Computed values

formula & symmetry & theory & result \\
\hline
EuBi2 & No. 63 & r²SCAN+rVV10 & maximum integrated spin magnetization within an atomic sphere 6.87 μB \\
La3Co2Ni7 & No. 166 & DFT (r2SCAN) & maximum integrated spin magnetization within an atomic sphere 1.72 μB \\
VRhPd2 & No. 59 & DFT (r2SCAN) & maximum integrated spin magnetization within an atomic sphere 0.84 μB \\
Cr2Ni9As & No. 2 & DFT (r2SCAN) & maximum integrated spin magnetization within an atomic sphere 2.58 μB \\
Yb(OH)2Cl & Pnma & r²SCAN+rVV10 & maximum integrated spin magnetization within an atomic sphere 0.94 μB; energy of the lowest competing magnetic order relative to the lowest altermagnetic order -1.3 meV per magnetic atom \\
Na2MgRh2O6 & No. 12 & DFT (r2SCAN) & maximum integrated spin magnetization within an atomic sphere 0.55 μB \\
RbOsCl6 & No. 166 & r²SCAN+rVV10 & maximum integrated spin magnetization within an atomic sphere 1.60 μB \\
Li4BiMnO6 & No. 5 & r²SCAN+U & maximum integrated spin magnetization within an atomic sphere 3.33 μB \\
Sr2NiTaO6 & No. 87 & r²SCAN+U & maximum integrated spin magnetization within an atomic sphere 1.03 μB \\
Fe4AgAl5 & P4/mmm & DFT (r2SCAN) & maximum integrated spin magnetization within an atomic sphere 2.12 μB \\
Mg15Cr & No. 187 & DFT (r2SCAN) & maximum integrated spin magnetization within an atomic sphere 4.11 μB \\
AgCoF5 & No. 12 & r²SCAN+U & maximum integrated spin magnetization within an atomic sphere 3.05 μB \\
SrGdCuTe2Se & No. 63 & r²SCAN+rVV10 & maximum integrated spin magnetization within an atomic sphere 6.99 μB; average spin splitting in the highest 1 eV of occupied states 0.011 eV; mean spin-splitting energy over the first 1 eV of the unoccupied bands 0.004 eV; energy of the lowest competing magnetic order relative to the lowest altermagnetic order 0.0 meV per magnetic atom \\
Ca5Co2Sc2O12 & No. 5 & r²SCAN+U & maximum integrated spin magnetization within an atomic sphere 1.02 μB; energy of the lowest competing magnetic order relative to the lowest altermagnetic order -0.2 meV per magnetic atom \\
MnRh6Ga & P4/mmm & DFT (r2SCAN) & maximum integrated spin magnetization within an atomic sphere 3.61 μB \\
BaCuCo2F8 & No. 2 & r²SCAN+U & maximum integrated spin magnetization within an atomic sphere 2.57 μB \\